- BaAu2Sb2 (P21/m, no. 11), after r2SCAN structural relaxation, unit cell with b < a < c: HSE06 + Boltzmann transport with a constant relaxation time (remark: the same calculation in r2SCAN missed its lab check on Hall coefficients for a constant mean free path; without dispersion, so weakly bound layers or chains may lie too far apart; so anisotropic that a polycrystal's value can lie far from the mean) 295 K ordinary Hall coeff. (low field, avg. over directions, − for electrons, + for holes) 5.28 ×10⁻¹⁰ m³/C
- YNiAl2 (Cmcm), r2SCAN structure, axes a < c < b: r2SCAN + spin-orbit coupling + Boltzmann transport with a constant relaxation time (remark: the same calculation in r2SCAN missed its lab check on Hall coefficients for a constant mean free path; a component's sign depends on the scattering that is assumed; so anisotropic that a polycrystal's value can lie far from the mean) 295 K ordinary Hall coeff. (low field, B along a, − for electrons, + for holes) 0.582 ×10⁻¹⁰ m³/C, ordinary R_H (B ∥ b, B → 0, 295 K) 2.86 ×10⁻¹⁰ m³/C, low-field ordinary Hall coeff. (295 K, B ∥ c, n-type negative) 3.39 ×10⁻¹⁰ m³/C, 295 K ordinary Hall coeff. (low field, avg. over directions, − for electrons, + for holes) 2.28 ×10⁻¹⁰ m³/C